[PBEsol] lead titanium niobium oxide Pb2TiNbO6 (space group P4/mmm), at 10 GPa: relative change in volume ΔV/V_0 = -4.633 %
[PBEsol] HgZnPI (space group Pmm2): electron band mass = 0.15 m_e
[PBE] Al4NP2As (space group R3m): ρ_calc = 2.862 g/cm^3, average nearest-neighbor distance = 2.222 Å, cell parameter a = 3.749 Å, lattice constant c = 37.00 Å, mean first-shell distance at the Al site = 2.299 Å
[PBE] vanadium sulfide VS2, free-standing 2D crystal (remark: without LO-TO splitting): highest optical phonon frequency at Γ = 424 cm^-1